First-principles data

pristine Rh(111), Cl atom (bonded to 3 Rh of the surface; one of 2 alike) of reacted GaCl3 (split into ClGa (on Rh) and 2 × Cl (on Rh)), coverage 1.01 per nm² by RPBE ΔSCF on r²SCAN+rVV10 geometries (remark: its lab check passed, but had no case like this; other products may be lower) -> Cl 2p3/2 core-level binding energy relative to E_F (calibrated against one experimental peak) 198.70 eV
amorphous SiO2 with a surface OH density of 4.1 nm⁻², band of the Si-O stretch of OH bonded to Si (mixed with the motion of the slab's own bonds; the 3rd highest in wavenumber of 3 such; one mode per cell) at the reacting site after the step O-H* + HfCl4 → O-HfCl3* + HCl, 1.5 nm² cell by GGA-PBEsol (remark: one small patch, and a learned potential made the glass; the product may have lower forms) -> average length of the stretching bonds 1.633 Å
hydroxylated h-La2O3(0001) with 10.0 OH nm⁻², C atom (in C2H5Zn; bonded to 3 H and C) of the adsorbed product of the step O-H* + ZnEt2 → O-ZnEt* + C2H6, coverage 0.83 per nm² by PBEsol ΔSCF on r²SCAN+rVV10 geometries (remark: not checked against measurements; one of several forms of this termination; the surface is metastable, as it has a lower form; the product may have lower forms; a little less sure, as it converged slowly) -> core-level C 1s binding-energy shift relative to C bonded to 3 H and C in gaseous ZnEt2 -1.73 eV
vapor-phase conversion of RuOF4 and SiH2Cl2 into RuH(O)F3 and SiHCl2F by exchange of ligands by PBE0-D3(BJ)//ωB97X-D3(BJ) (remark: not checked against measurements) -> 298 K activation enthalpy for the singlet channel measured from the separated-reactant asymptote 45.5 kJ/mol